Calculated properties

ordered W0.5Mo0.5Ge2 (P4/mmm) by HSEsol -> theoretical band gap 0.0 eV
ordered Ta0.5Nb0.5NiSi (Pmn2_1) by HSE -> theoretical band gap 0.0 eV
LaAgCu (100) surface (C2/m), t_film = 8.1 Å by HSE -> theoretical band gap 0.0 eV
K2Po (Fm-3m) by GGA-PBEsol -> theoretical band gap 1.6 eV
AgBS2 (001) surface (P2_1), t_film = 14.2 Å by HSE -> theoretical band gap 2.2 eV
CoPd (R-3m) by HSE -> theoretical band gap 0.0 eV; vs lab value: Pd0.5Co0.5 (alloy): band gap 0 eV (metallic, no gap)
ordered Mg0.5Cd0.5S (P-4m2) by HISS -> theoretical band gap 3.5 eV
Pd6ZnSi (100) surface (I4/mmm), t_film = 10.1 Å by rev-vdW-DF2 -> theoretical band gap 0.0 eV
CdSnCl6 (R-3) by HSE12 -> theoretical band gap 3.7 eV
LaH2Cl (R-3m), 2D form, 2-layer slab by HISS -> theoretical band gap 3.6 eV
HfPd5In4 (101) surface (P4/mmm), t_film = 9.7 Å by HSE -> theoretical band gap 0.0 eV
AuN2Te (P-1) by DD-r²SCANH -> theoretical band gap 1.7 eV
MgHg2Se3 (Imm2) by EV93 -> theoretical band gap 0.6 eV
NiAgF2 (11-20) surface (R-3m), t_film = 8.7 Å by HSE -> theoretical band gap 0.0 eV
ZrSnS4 (C2/c) by HSE06+D3 -> theoretical band gap 1.6 eV
TiGeO4 (I-4m2), (100) surface, 3.7 Å film by HSE -> theoretical band gap 5.3 eV